Calculated properties

| Crystal | Symmetry | System | Theory | Remark | Result |
|---|---|---|---|---|---|
| BaCaSn2 | Pmmn | - | r²SCAN | - | density 4.91 g/cm^3; ΔE vs. competing phases 23 meV atom⁻¹; E<sub>coh</sub> per atom 3.44 eV per atom; density of states at the Fermi level 0.37 per eV per atom |
| Heusler TiFe<sub>2</sub>Ge (111) | - | spin polarisation off | r²SCAN | may be polar | surface energy per unit area 3.2 J m-2 |